Calculated properties

gaseous SiEtF, name: ethylfluorosilicon by ωB97M-V without VV10//ωB97X-D3(BJ) (remark: not checked against measurements) → α_iso (static, electronic) 8.52 Å3